When Nb$_2$TaN$_3$ (P31m, no. 157) is calculated with GGA-PBEsol, the formation energy is -0.88 eV/atom.

We ran rVV10 on PbSnSeTe (P6$_3$mc, no. 186) and found that its formation energy is -0.22 eV/atom.